{"compound": "H-passivated Si0.5Ge0.5(100)-2×1 (one H on every dimer atom) after an uptake of 0.8 HCl/nm²", "system": "recoil ejection of SiCl from the surface, outward-normal kick to the whole SiCl group, 1 Si-Si and 2 Si-Ge bonds to the surface, Si 1.93 Å below the highest atom, 1.22 nm² cell, 0 K, one trajectory, 8.763 eV recoil", "method": "r2SCAN molecular dynamics", "instantaneous restoring force experienced by the SiCl moiety at time 10.02 fs [eV/Å]": 3.30, "instantaneous restoring force experienced by the SiCl moiety at time 20.92 fs [eV/Å]": 4.31, "instantaneous restoring force experienced by the SiCl moiety at time 35.04 fs [eV/Å]": 2.69, "instantaneous restoring force experienced by the SiCl moiety at time 50.44 fs [eV/Å]": 1.79, "instantaneous restoring force experienced by the SiCl moiety at time 70.24 fs [eV/Å]": 1.43, "instantaneous restoring force experienced by the SiCl moiety at time 92.24 fs [eV/Å]": 0.92}